At the DFT (PBEsol) level, the (101) surface of L10 FePt (space group P4/mmm) (8.7 Å film) shows an electronic density of states near the Fermi level (within about 0.2 eV) of 0.933 states/eV per atom, a spin polarization near E_F of -55.10 % and a largest local magnetic moment (spin contribution) of 2.985 μB.
At the HSEsol level, a neutral Zr vacancy in ZrTe5 (space group Cmcm) (36-atom cell) shows a calculated energy gap between occupied and unoccupied states of 0.000 eV.
According to DFT (r2SCAN), TaNb2WO8 (010) (space group Cmm2) (3.5 Å thick film) (remark: doubtful) has an electronic density of states near the Fermi level (within about 0.2 eV) of 0.410 states/eV per atom.
At the PET-OMAD-S (machine-learned potential) level, ordered Sn0.75Ge0.25 (space group Cc) shows a mixing energy relative to Sn and Ge in the Ia-3 structure of 16.54 meV atom⁻¹.
According to DFT (PBEsol), a (111) film of CaCl2 (about 8 Å thick, with I for the outermost Cl) has an electron affinity of 2.89 eV.
According to DFT-LDA, ordered In0.5Al0.5N (100) (space group Pna2_1) (5.7 Å thick film) has an electron affinity of 4.31 eV.
At the DFT-LDA level, CoNiAl2 (110) (space group P4/mmm) (8.2 Å thick film) shows an electronic density of states near the Fermi level (within about 0.2 eV) of 0.599 states/eV per atom and a largest local magnetic moment (spin contribution) of 0.009 μB.
According to MACE-MPA-0 (machine-learned potential), a neutral vacant scandium site in scandium niobate (space group Pmc2_1) (24 atoms per supercell, pure elements as reference) has a formation energy of 12.65 eV.
When Si (Fd-3m) is measured, the band gap is 1.11 eV (indirect). At the hybrid DFT (HSE06) level, silicon-XII shows a calculated bandgap energy of 0.25 eV.
At the DFT (PBEsol) level, TiAl2 (space group Cmcm) shows a heat of formation of -0.35 eV atom⁻¹.
At the LAK level, Ta4Nb2AsPC4 (space group Cm) (remark: doubtful: it includes the strain energy of another functional's geometry) shows an alloy formation enthalpy from the Pm parent compounds Ta2NbPC2 and Ta2NbAsC2 of -1.289 meV atom⁻¹.
At the DFT-LDA level, NiCuAl2 (110) (space group P4/mmm) (8.2 Å thick film) shows a surface energy σ of 1.61 J/m^2.